[r²SCAN] an O vacancy with 2 N in place of 2 O beside it near the interface of amorphous SiO2 on amorphous InGaZnO4 (model 2), 0.5 Å into the amorphous InGaZnO4 from interface 2 (remark: one site in one model; shallow levels aren't counted; the defect moves or rebonds away from this site; includes a wider rearrangement of the stack): stable charge state q at EF = EV (amorphous InGaZnO4) = 4 e, defect charge state with the Fermi level at the conduction band edge of amorphous InGaZnO4 = 0.00 e